Task: estimate the r2SCAN result for Sc5Co4Sn (P4/mmm).
Answer: unscreened plasma energy of free electrons 3.77 eV, least unscreened plasma energy over polarisations 2.30 eV, lowest plasmon 13.83 eV, sunlight absorbed by an opaque piece 48 %, daylight through a 10 nm film 22 % and width of hyperbolic range 0.00 eV

Task: estimate the r2SCAN result for Nb3CSe3 (P21/m).
Answer: unscreened plasma energy of free electrons 2.42 eV, least unscreened plasma energy over polarisations 1.30 eV, lowest plasmon 21.46 eV, sunlight absorbed by an opaque piece 51 %, daylight through a 10 nm film 31 % and width of hyperbolic range 0.00 eV

Task: estimate the r2SCAN result for Mg2AuGa2 (C2/m).
Answer: unscreened plasma energy of free electrons 6.10 eV, least unscreened plasma energy over polarisations 4.48 eV, lowest plasmon 12.66 eV, plasmonic quality −ε1/ε2 at 633 nm 0.24, sunlight absorbed by an opaque piece 29 % and daylight through a 10 nm film 17 %

Task: estimate the r2SCAN result for CaZrNi2As2 (P63/mmc).
Answer: unscreened plasma energy of free electrons 3.38 eV, least unscreened plasma energy over polarisations 2.03 eV, lowest plasmon 16.55 eV, sunlight absorbed by an opaque piece 54 %, daylight through a 10 nm film 36 % and width of hyperbolic range 0.00 eV

Task: estimate the r2SCAN result for Ba2TiIrO6 (Fm-3m).
Answer: unscreened plasma energy of free electrons 2.16 eV, lowest plasmon 0.88 eV, width of clear window above plasmon 1.22 eV, sunlight absorbed by an opaque piece 75 %, daylight through a 10 nm film 59 % and mean interband ε2 from 800 to 2500 nm 0.17

Task: estimate the r2SCAN result for CaMnAs2 (P4/nmm).
Answer: unscreened plasma energy of free electrons 4.76 eV, least unscreened plasma energy over polarisations 0.16 eV, lowest plasmon 15.72 eV, sunlight absorbed by an opaque piece 50 %, daylight through a 10 nm film 48 % and width of hyperbolic range 1.30 eV

Q: What does r2SCAN give for Ca2YRh4Sb3 (P-4m2)?
A: The unscreened plasma energy of free electrons is 2.59 eV, the least unscreened plasma energy over polarisations is 2.46 eV, the lowest plasmon is 14.28 eV, the sunlight absorbed by an opaque piece is 50 %, the daylight through a 10 nm film is 34 % and the width of hyperbolic range is 0.00 eV.

Task: estimate the r2SCAN result for Ti3Rh2Au (P4/mmm).
Answer: unscreened plasma energy of free electrons 4.07 eV, least unscreened plasma energy over polarisations 3.41 eV, lowest plasmon 11.51 eV, plasmonic quality −ε1/ε2 at 633 nm 0.18, sunlight absorbed by an opaque piece 40 % and daylight through a 10 nm film 28 %